12.5 cat.% La + 6.25 cat.% Si co-doped tetragonal HfO₂ (P42/nmc) with compensating O vacancies on 3.12% of O sites (σ = 0, single SQS configuration, Hf₂₆La₄Si₂O₆₂) was studied in GGA-PBEsol (remark: not checked against measurements; the tetragonal cell is distorted, and is tetragonal only on average), where its shortest cell edge in the pseudocubic setting equals 5.118 Å, its pseudocubic lattice parameter bpc, with apc ≤ bpc ≤ cpc equals 5.162 Å and its longest pseudocubic lattice constant equals 5.171 Å.
monoclinic (P21/c) ZrO2 with V on 3.12% of the cation sites and N on 1.56% of the anion sites (stress-free, one quasi-random Zr31VO63N cell) was studied in DFT-LDA (remark: not checked against measurements), where its shortest cell edge in the pseudocubic setting equals 5.080 Å, its pseudocubic lattice parameter bpc, with apc ≤ bpc ≤ cpc equals 5.170 Å and its longest pseudocubic lattice constant equals 5.235 Å.
antipolar orthorhombic (Pbca) ZrO2 with S on 1.56% of the anion sites (Zr₃₂O₆₃S cell at its equilibrium lattice parameters) was studied in DFT-LDA (remark: not checked against measurements), where its shortest cell edge in the pseudocubic setting equals 5.004 Å, its pseudocubic lattice parameter bpc, with apc ≤ bpc ≤ cpc equals 5.038 Å and its longest pseudocubic lattice constant equals 5.230 Å.
non-polar orthorhombic (Pbcn) HfO2 with Mg on 6.25% of the cation sites and Ta on 12.5% of the cation sites (stress-free, one quasi-random Hf26Ta4Mg2O64 cell) was studied in DFT-LDA (remark: not checked against measurements), where its shortest cell edge in the pseudocubic setting equals 4.872 Å, its pseudocubic lattice parameter bpc, with apc ≤ bpc ≤ cpc equals 5.108 Å and its longest pseudocubic lattice constant equals 5.583 Å.
polar o-Hf₀.₅Zr₀.₅O₂ with 6.25% of the cations replaced by Er and 1.56% of the O sites left vacant as compensation (epitaxially strained to the (001) plane of the polar phase at +2% biaxial strain, in its own lowest-energy orientation, single Hf₁₅Zr₁₅Er₂O₆₃ SQS) was studied in r²SCAN+rVV10 (remark: not checked against measurements), where its shortest cell edge in the pseudocubic setting equals 4.995 Å, its pseudocubic lattice parameter bpc, with apc ≤ bpc ≤ cpc equals 5.156 Å and its longest pseudocubic lattice constant equals 5.366 Å.